First-principles data

r2SCAN ΔSCF on r2SCAN+rVV10 geometries gives a surface Ir atom (bonded to 9 Ir, and to Si of the adsorbate; 0.1 Å above the adsorbate-free surface's top heavy atom) beside the adsorbed product of the step SiHMe3 → SiMe3* + H* on clean Ir(111) surface (θ = 0.98 nm⁻²) (remark: its lab check passed, but had no case like this; the product may have lower forms) an Ir 4f7/2 core-level binding energy relative to EF (calibrated against one experimental peak) of 60.33 eV, a ΔBE(Ir 4f7/2) vs. the substrate peak of -0.48 eV, an initial-state term of ΔEB(Ir 4f7/2) relative to the substrate line of -0.64 eV and a ΔBE_final(Ir 4f7/2) vs. substrate peak of 0.16 eV.